Task: estimate the DFT (r2SCAN) result for Sr4Ti4O11 [Amm2].
Answer: NN Ti–O separation 1.88 Å and NN Sr–O separation 2.65 Å

Q: What does DFT (r2SCAN) give for a (10-1)-oriented surface of LaNb3O9 [P21/m] (La-terminated, with 2 O beneath)?
A: The surface energy per unit area is 0.97 J m⁻².

Q: What does DFT (r2SCAN) give for the neutral neodymium vacancy in Nd2GeO5 [P21/c] (4e (0.03, 0.13, 0.23), Nd-rich environment)?
A: The defect formation energy without geometry optimisation is 15.28 eV and the change in total magnetic moment excluding 4f moments is 1 μB.

Task: estimate the hybrid DFT (HSE06) result for a (110)-oriented surface of Cu2InGaTe2Se2 [C2] (Te-terminated, with In beneath, from the bulk band edges).
Answer: ionization energy 5.16 eV

Task: estimate the DFT (r2SCAN) result for Hf4TiN5 [I4/m].
Answer: NN Hf–N separation 2.22 Å and NN Ti–N separation 2.24 Å

Task: estimate the r²SCAN+U result for a (110)-oriented surface of LuMoO4 [C2/c] (LuO-terminated, with O beneath, from the bulk band edges).
Answer: ionization energy 3.93 eV

Q: What does r²SCAN+U give for a (001)-oriented surface of orthorhombic holmium orthoferrite (O-terminated, with 2 O and Ho beneath, from the bulk band edges) (remark: 4f levels left out)?
A: The conduction band minimum below the vacuum level is 2.79 eV.

Task: estimate the hybrid DFT (HSE06) result for a native barium interstitial in barium yttrium oxide (BaY2O4) [Pnma] (remark: further charges may be stable).
Answer: no-phonon line energy for hole trapping by the defect in charge state +1 4.45 eV, Franck–Condon shift for hole capture at charge +1 0.71 eV, mean phonon energy ħω for hole capture at q = +1 50 meV, classical barrier height E_b for nonradiative h⁺ capture at q = +1 4.98 eV, luminescence peak if a centre of charge +1 captures a hole radiatively 3.75 eV and emission FWHM at room temperature for hole capture in charge state +1 0.51 eV